{"compound": "PdNiGe", "space_group": "P4/nmm", "system": "Sn substituting for Ge (SnGe), 1 of 8 replaced", "method": "GGA-PBEsol", "mean density of states in a window of roughly ±0.4 eV centred on EF [states/eV per atom]": 0.239}
{"compound": "(100) In4SbTe3 surface", "space_group": "I4/mmm", "system": "15.3-Å-thick slab", "method": "SOGGA", "remark": "doubtful", "mean density of states in a window of roughly ±0.2 eV centred on EF [states/eV per atom]": 0.413}
{"compound": "ZrNbSe4", "space_group": "P2/m", "system": "ultrathin sheet, thickness of 2 layers", "method": "HISS+SOC", "mean density of states in a window of roughly ±0.2 eV centred on EF [states/eV per atom]": 0.353}
{"compound": "InAl2As3", "space_group": "Cmc21", "system": "neutral As vacancy (VAs) (next to 3 Al and 1 In), 36 atoms/cell", "method": "r²SCAN", "mean outward relaxation of the nearest neighbours around the defect [Å]": -0.170, "largest displacement magnitude among host-lattice atoms [Å]": 0.781}
{"compound": "(110) NiAu2Zn surface", "space_group": "P4mm", "system": "4.0-Å-thick slab", "method": "r2SCAN+rVV10", "electron work function [eV]": 4.9}
{"compound": "(0001) NbMo3 surface", "space_group": "R-3m", "system": "5.5-Å-thick slab", "method": "GGA-PBEsol", "surface energy γ [J/m2]": 3.3}
{"compound": "Ir3Rh", "space_group": "C2/m", "system": "neutral Ir vacancy (site 2 of 3), 32-atom cell, Ir-rich", "method": "GGA-PBEsol", "energy of formation [eV]": 2.0}
{"compound": "(001) AuAlS2 surface", "space_group": "C2/c", "system": "8.8-Å-thick slab", "method": "rev-vdW-DF2", "remark": "doubtful: it includes the strain energy of another functional's geometry", "surface energy γ [J/m2]": 0.5}
{"compound": "HfNb2Se6", "space_group": "C2/m", "system": "ultrathin sheet, 1L nanosheet", "method": "HISS", "mean density of states in a window of roughly ±0.2 eV centred on EF [states/eV per atom]": 0.333}
{"compound": "KNaMg2Bi2", "space_group": "P4mm", "method": "r²SCAN", "lattice parameter a [Å]": 4.810, "c-axis lattice parameter [Å]": 8.178}
{"compound": "(010) GaAlAsSb surface", "space_group": "Pmm2", "system": "18.8-Å-thick slab", "method": "rVV10", "CBM depth below vacuum [eV]": 4.2}
{"compound": "ZrTe2 (zirconium ditelluride)", "space_group": "C2/m", "system": "(100) surface plane, 9.5-Å-thick slab", "method": "r²SCAN", "surface energy γ [J/m2]": 0.4}